{"compound": "GaN (gallium nitride)", "system": "interstitial Mo (Mo_i), charge +1, spin 1/2, about C3v symmetry, nucleus: Ga with 4 N at 1.92 to 1.95 Å, 4.13 Å from the atom with the most spin, mean of 3 alike", "method": "DD-PBE0 on HSE06 geometries", "quadrupole coupling eQVzz/h of ⁶⁹Ga [MHz]": 4.85, "net spin on the atom (in its Voronoi cell) [electrons]": 0.001}
{"compound": "beta-gallium oxide", "space_group": "C2/m", "system": "Be-vacancy pair (BeGa–VO), charge 0, spin 1/2, on the Ga site with 4 O at a mean 1.84 Å and the O site with 3 Ga at a mean 1.91 Å, about Cs symmetry, nucleus: Ga with 6 O at 1.93 to 2.12 Å, 3.08 Å from the atom with the most spin, mean of 2 alike", "method": "DD-PBE0 on HSE06 geometries", "remark": "this charge is never the stable one", "quadrupole coupling eQVzz/h of ⁶⁹Ga [MHz]": 11.7, "net spin on the atom (in its Voronoi cell) [electrons]": 0.003}